Simulation summary

Compound  Symmetry  System  Method  Remark  Result
polar orthorhombic HfO2 (space group Pca2_1) with 6.25% of the cations replaced by La and 3.12% by Mo  -  zero stress, single Hf29La2MoO64 SQS, homogeneous polarization switching via the tetragonal phase  r2SCAN  the same calculation in r2SCAN+rVV10 missed its lab check; real films switch at far lower fields  intrinsic switching field from the maximum slope of the energy path, forward 10.9 MV/cm; intrinsic E_c from the steepest slope of the path (backward) 12.3 MV/cm
an O vacancy with 2 La in place of 2 Hf beside it near the interface of amorphous HfO2 on amorphous In3GaZn2O8  -  0.1 Å into the amorphous HfO2 from interface 1  r2SCAN  one site in one model; shallow levels aren't counted  stable defect charge at E_F − E_V = 0, with E_V that of a-In3GaZn2O8 2 e; charge state of lowest formation energy at the conduction band minimum of amorphous In3GaZn2O8 0.00 e
Si(111) surface with each topmost Si atom capped by a single CH3  -  etch step (*Si)3Si(CH3) + HF(g) → (*Si)3SiF + CH4(g) (HF replacing CH3), cell area 1.15 nm²  transition-state theory on r2SCAN+rVV10  this method missed its lab check on barriers  log₁₀[r(1 Torr, 25 °C)/s⁻¹] for reaction from the gas phase (r per free site) -26.7; log₁₀[r(1 Torr, 250 °C)/s⁻¹] for reaction from the gas phase (r per free site) -13.9; log₁₀[r(1 Torr, 600 °C)/s⁻¹] for reaction from the gas phase (r per free site) -7.0; log10 of the rate constant in s⁻¹ for passage from the adsorbed state through the TS at 25 °C -20.1
amorphous InGaZnO4 (cooled at 270 K/ps)  -  O atom (bonded to 3 In and 1 Zn; 2.53 Å from the defect) at an O vacancy holding two H (charge 0; as two H on metals; the missing O was bonded to 2 In and 1 Ga; nearest metals Ga at 1.8 Å, In at 2.3 Å, Zn at 2.8 Å, In at 2.9 Å and Zn at 3.5 Å)  r2SCAN  not checked against measurements; a learned potential made the glass; includes a lasting rearrangement of the glass; with the core hole its sign may differ  initial-state chemical shift of the O 1s binding energy from its mean in the defect-free film 0.14 eV; initial-state O 1s core-level shift (CLS) from the same atom's binding energy in the pristine structure -0.29 eV
decomposition of surface-bound BHF to surface-bound BF and hydrogen adatom on Rh(211)  -  -  rev-vdW-DF2  not checked against measurements  surface reaction energy ΔE, each adsorbate in its own cell -1.50 eV
gas-phase DEA reaction MnO2Cl + e⁻ → MnOCl⁻ + O  -  -  B2GP-PLYP-D3(BJ)//ωB97X-D3(BJ)  not checked against measurements; a ground state's spin is unsure; spin-contaminated  thermochemical threshold at 0 K 1.17 eV
gas-phase reaction Ru(C2H5)Cp(CO)2 + Si(OH)4 → Ru(OSi(OH)3)(C2H5)(CO)2 + CpH  -  second reactant: a molecular model of a silanol, in a model with no Si-H; surface modeled: silica  ωB97M-V//ωB97X-D3(BJ) (ωB97X-V for some structures)  not checked against measurements; the new group bends back onto the metal, which a surface may not allow  reaction enthalpy ΔH_r (298 K) 131.3 kJ/mol; Gibbs free energy of reaction at 100 °C and 1 bar 132.0 kJ/mol; Gibbs free energy of reaction at 200 °C and 1 bar 132.9 kJ/mol; Gibbs free energy of reaction at 300 °C and 1 bar 133.9 kJ/mol; Gibbs free energy of reaction at 400 °C and 1 bar 135.0 kJ/mol
vanadium–zinc neutral-atom pair in isolation  -  lowest state found, referenced to the free atoms  scalar-relativistic ωB97M-V  not checked against measurements  potential energy of interaction with the atoms 2 Å apart 1.432 eV; potential energy of interaction with the atoms 2.2 Å apart 0.420 eV; potential energy of interaction with the atoms 2.4 Å apart -0.006 eV
H3PO4-assisted hydrolysis of the Si–N bond in the silicon nitride cluster model Si(NHSiH3)2(OH)-NHSiH3 in aqueous solution  -  associative attack at 1 molar etchant, with 3 more water molecules included explicitly  ωB97M-V/C-PCM//B3LYP-D4  this method missed its lab check; the change with temperature is unreliable; ωB97M-V's Si-N barriers are far below those from measured etch rates  log10 of the per-bond transition state theory rate in s⁻¹ at 80 °C in 1 M etchant 1.2; log10 of the per-bond transition state theory rate in s⁻¹ at 160 °C in 1 M etchant 1.2
gaseous IrOI2⁺  -  singlet, cation of: diiodooxoiridium  ωB97X-D3(BJ)  a ground state's spin is unsure  harmonic frequency 1 of 6 (lowest to highest) 70 1/cm; harmonic frequency 2 of 6 (lowest to highest) 128 1/cm; harmonic frequency 3 of 6 (lowest to highest) 167 1/cm; harmonic frequency 4 of 6 (lowest to highest) 248 1/cm; harmonic frequency 5 of 6 (lowest to highest) 263 1/cm; harmonic frequency 6 of 6 (lowest to highest) 1089 1/cm
BN  F-43m  As on B's site, neutral, 1e20 defects/cm³  PBEsol (partly with r2SCAN force constants) + T-matrix and Boltzmann transport  the same calculation in r2SCAN missed its lab check; from a small supercell, whose images affect the defect strongly  mean defect scattering rate of 3 THz phonons 1.3 ns⁻¹; mean defect scattering rate of 4 THz phonons 5.6 ns⁻¹; mean defect scattering rate of 6 THz phonons 170 ns⁻¹; mean defect scattering rate of 8 THz phonons 340 ns⁻¹; mean defect scattering rate of 12 THz phonons 220 ns⁻¹; mean defect scattering rate of 16 THz phonons 170 ns⁻¹
asymmetric 43.2° grain boundary (5 -8 4)/(-10 -2 1) (Σ35) in fluorite AuAl2  -  -  PBEsol + Landauer transport  the same calculation in r2SCAN missed its lab check on pure metals' clean boundaries; may not be converged  resistance-area product 1.08 fΩ m²; average reflection probability R 44.6 %; Landauer conductance per unit area 0.4128 ×10¹⁵ S/m²
the reaction Al(Me-amd)(CH3)* → Al(Me-amd)* + CH3* on Co(0001)  -  Me-amd: N,N'-dimethylacetamidinate  optB88-vdW//rev-vdW-DF2  this method puts whole depositions too far uphill  surface reaction energy ΔE, each adsorbate in its own cell 0.03 eV
decomposition of surface-bound CH3CHC to surface-bound CH2CHC and hydrogen adatom on Mo(321)  -  -  r2SCAN+rVV10//rev-vdW-DF2  the same calculation in rev-vdW-DF2 missed its lab check  E_a from the adsorbed reactant 0.18 eV
epsilon-dititanium nitride  -  r2SCAN lattice parameters and atomic positions  r2SCAN  -  ⟨v_F⟩ 4.08 ×10⁵ m/s
gas-phase reaction AlH(CH3)I → Al(CH3) + HI  -  -  transition-state theory on CCSD(T)//PBE0-D3(BJ) with Lindemann falloff  the same calculation in ωB97M-V missed its lab check on main-group rates; the saddle lies below the separated products  log10 of the rate constant in s⁻¹ at 300 °C in 100 Pa of N2 -10.5
polar Pca2₁ ZrO2 with cation-site Sc and anion-site Cl fractions of 3.12% and 1.56% respectively  -  fully relaxed, single Zr31ScO63Cl SQS  r2SCAN  -  ε_r^S (static, mean) 26.3; static k value along the long a-axis at fixed strain 22.3; ε_22^S (static) 28.0; static relative permittivity ε_r along the polar c-axis at constant strain 28.5
gaseous C2HCl3  -  name: trichloroethylene  CCSD(T)//ωB97X-D3(BJ)  not checked against measurements  vertical detachment energy (VDE) of the anion 2.68 eV
pristine TiN(100)  -  reaction MoO2Cl2 → MoO2Cl* + Cl* at a full inhibitor layer of thiophene (bound by thiophene → C4H3S* + ½ H2; 3.9 per nm²), surface cell area 1.78 nm²  rev-vdW-DF2//r2SCAN+rVV10  not checked against measurements; an unconfirmed saddle; its electronic state is in doubt; other bonds change too  apparent barrier (transition state vs. separated reactants) -1.48 eV; shift of the transition-state energy by the inhibitor, inhibited less uninhibited surface, each at its best site 1.77 eV
SiOCH model surface of methylated a-SiO2 (2.8 Si-CH3/nm², 1.4 OH/nm²)  -  diethyl disulfide adsorbed, surface cell area 1.45 nm²  transition-state theory on r2SCAN+rVV10  not checked against measurements; one patch of a glass that a learned potential made; the slab may have a lower form  Arrhenius desorption activation energy of the intact molecule at 250 °C 0.63 eV; log10 A (s⁻¹), molecular desorption, 250 °C 17.0; lg(k_des/s⁻¹), molecular desorption, T = 150 °C 9.5; lg(k_des/s⁻¹), molecular desorption, T = 250 °C 11.0; lg(k_des/s⁻¹), molecular desorption, T = 350 °C 12.0; lg(k_des/s⁻¹), molecular desorption, T = 450 °C 12.6
Y in place of Zr at the 180° domain wall on (010) in polar orthorhombic (Pca21) ZrO2  -  with the tetragonal pattern kept and the polar layers in register, charge -1, defect at (0, 0, 0) of the non-polar parent's cell, one defect per 54 Å² of wall, wall moving with oxygen staying in its cation tetrahedron  HSE06 on r2SCAN+rVV10 geometries  not checked against measurements; uncorrected for its images' field, which can attract the wall  barrier to the wall stepping through the defect in the more favorable direction 0.101 eV; barrier to the wall stepping through the defect in the less favorable direction 0.224 eV; overall migration barrier of the domain wall past the defect in the easier direction 0.224 eV; overall energy barrier for the domain wall to pass the defect, harder direction 0.280 eV
one Cl atom replacing one O atom in amorphous In-Ga-Zn oxide (In:Ga:Zn atomic ratio 3:2:1)  -  E_F = E_CBM, chemical potentials from ½Cl2 and ½O2, O site with bonds of 1.88 Å to Ga, 1.98 Å to Zn, and 2.36 and 2.58 Å to In before substitution  HSE06  a learned potential made the glass; not checked against measurements; one site in one model; includes a lasting rearrangement of the glass  E_f (q = -1) 2.86 eV
amorphous HfO2 film surface with an areal OH density of 6.7/nm²  -  reaction SiMe(NMe2)3 → SiMe(NMe2)2* + NMe2* (SiMe(NMe2)3 = tris(dimethylamino)(methyl)silane), 1.19 nm² supercell, gas pressure 10 Pa  transition-state theory on HSE06-D3(BJ)//r2SCAN+rVV10  r2SCAN+rVV10 missed its lab check on sticking probabilities; one patch of a glass that a learned potential made; with estimated vibrations  log10(k/s⁻¹) from the adsorbed state at 250 °C -4.1
bond scission in CCHC* to give CHC* and a carbon adatom on Ru(0001) with a pre-existing oxygen adlayer of 3.9 atoms per nm²  -  supercell area of 1.02 nm²  r2SCAN+rVV10//rev-vdW-DF2  not checked against measurements  surface reaction energy ΔE, each adsorbate in its own cell 0.44 eV
oxygen–hafnium neutral-atom pair in isolation  -  head-on approach along the lowest potential curve found, at the stated c.m. energy  scalar-relativistic LDA  not checked against measurements  classical turning point at 300 eV 0.670 Å; classical turning point at 1000 eV 0.4725 Å; classical turning point at 3000 eV 0.3216 Å
reaction Ni(acac)2* → Ni(CH3C(O)CC(CH3)O)(acac)* + H* on Al/Ni-terminated NiAl(110) precovered with 12.2 Al per nm²  -  1.64 nm² cell, acac: acetylacetonate  harmonic transition-state theory on optB88-vdW//rev-vdW-DF2  the same calculation in rev-vdW-DF2 missed its lab check on clean surfaces' barriers; an adsorbed state may be short-lived; may be too fast, as any rise to the separated fragments isn't counted  log10 of the forward rate coefficient in s⁻¹ at 200 °C 0.5; log10 of the forward rate coefficient in s⁻¹ at 300 °C 2.7; log10 of the forward rate coefficient in s⁻¹ at 400 °C 4.3
the gas-phase dissociative ionization e⁻ + MgMe(OH) → MgMe⁺ + OH + 2 e⁻  -  -  ωB97M-V//ωB97X-D3(BJ)  not checked against measurements  thermochemical threshold at 0 K 11.30 eV
gaseous ethylene glycol  -  O atom (bonded to H and C; O-C 1.43 Å), isolated molecule  HSE06 ΔSCF on r2SCAN+rVV10 geometries  -  O 1s binding energy (referenced to the vacuum level, calibrated to one measured line) 539.17 eV; O 1s XPS peak shift in binding energy, referenced to O with 2 bonded H neighbours in H2O vapour -0.73 eV
a-SiC:H (42 at.% H, Si40C44H60)  -  reaction Si-H + NH3 → Si-NH2 + H2 of one molecule with one Si-H bond, one site selected for low final-state energy, d(Si–H) = 1.5 Å, attacked Si with 1 H and 3 C neighbors, leaving H with 1 Si  r2SCAN+rVV10  not checked against measurements; the glass is a bond-switching model; other bonds change too  energy of the pre-reaction complex relative to the gas-phase molecule and the bare glass 0.57 eV
the aqueous cleavage of the Si-O bond of Si-OH at a corner of the cube Si8O12, whose other corners bear H (a cluster model of SiO2) by HF with H3O⁺  -  3 further explicit waters, etchant at 1 mol/L, its parts already together, an alternative to the lowest path found, associative path  ωB97M-V/SMD//B3LYP-D4  this method missed its lab check  Gibbs free energy barrier at 25 °C (largest rise from the reactants or any preceding minimum) 83.1 kJ/mol
V_O in an W(110)/m-HfO2(010)/W(110) stack with 5.6 extra O atoms per nm²  -  in monoclinic HfO2, 4.6 Å from the outermost electrode layer at interface 2, site with 3 Hf nearest neighbours, areal density 9.4×10¹³ cm⁻²  r2SCAN  one site in one model; not checked against measurements  E_f at the electrode's E_F (O2 molecule reference) 6.39 eV; oxygen scavenging energy of this site, with the O ending as an interstitial in the electrode interior (negative = favorable) 6.55 eV; energy to move O from this site to the nearer interface (negative if favorable) 2.52 eV
gas-phase dissociation MoCp(NH2)2 → Mo(NH2)2 + Cp  -  -  B2GP-PLYP-D3(BJ)//ωB97X-D3(BJ)  not checked against measurements; a ground state's spin is unsure  0 K bond dissociation energy 3.56 eV